DFT results

PET-OMat-S (machine-learned potential) run on Zn5Ag (space group P4/mmm) finished: elastic constant C11 = 90.76 GPa, elastic constant C12 = 54.13 GPa, elastic constant C13 = 57.07 GPa, elastic constant C33 = 75.55 GPa, elastic constant C44 = -0.41 GPa
SG4 run on Na2InPS4 (space group I-42m, No. 121) finished: elastic constant C11 = 50.10 GPa, elastic constant C12 = 17.84 GPa, elastic constant C13 = 14.44 GPa, elastic constant C33 = 32.73 GPa, elastic constant C44 = -34.41 GPa
r²SCAN run on Lu2NBi (space group P4/nmm, No. 129) finished: elastic constant C11 = 117.2 GPa, elastic constant C12 = 141.7 GPa, elastic constant C13 = 26.39 GPa, elastic constant C33 = 137.3 GPa, elastic constant C44 = 24.35 GPa
PET-OMAD-S (machine-learned potential) run on ScTa5 (space group P-62m, No. 189) finished: elastic constant C11 = 162.0 GPa, elastic constant C12 = 210.0 GPa, elastic constant C13 = 123.8 GPa, elastic constant C33 = 263.5 GPa, elastic constant C44 = 18.32 GPa
SevenNet-l3i5 (machine-learned potential) run on cesium dibromoiodate(I) (CsIBr2) (space group P63/mmc, No. 194) finished: elastic constant C11 = 5.94 GPa, elastic constant C12 = 3.77 GPa, elastic constant C13 = 4.87 GPa, elastic constant C33 = 9.44 GPa, elastic constant C44 = 0.21 GPa
PET-OMat-S (machine-learned potential) run on AgGa3 (space group P4/mmm, No. 123) finished: elastic constant C11 = 56.76 GPa, elastic constant C12 = 61.49 GPa, elastic constant C13 = 41.46 GPa, elastic constant C33 = 63.68 GPa, elastic constant C44 = -7.23 GPa
PET-MAD-S 1.6 (machine-learned potential) run on ZrNbSb (space group I4/mmm) finished: elastic constant C11 = 122.6 GPa, elastic constant C12 = 126.9 GPa, elastic constant C13 = 91.78 GPa, elastic constant C33 = 221.6 GPa, elastic constant C44 = 36.25 GPa
GGA-PBEsol run on Ba2TlSbO6 (space group I4/m, No. 87) (remark: doubtful: the cell is unstable against strain in DFT) finished: elastic constant C11 = 199.8 GPa, elastic constant C12 = 83.25 GPa, elastic constant C13 = 90.85 GPa, elastic constant C33 = 191.5 GPa, elastic constant C44 = -95.53 GPa